DFT results

Compound, System, Theory, Remark, Barrier to reach the tetragonal phase [meV per formula unit]
polar orthorhombic (Pca21) HfO2 with Tb on 18.8% of the cation sites and compensating vacancies on 4.69% of the O sites, "stress-free, one quasi-random Hf26Tb6O61 cell, uniform polarization reversal through the tetragonal structure", HSE06 on r²SCAN+rVV10 geometries, not checked against measurements; the polar phase is strongly distorted; the tetragonal structure is distorted; the reversed state isn't stable, 14.6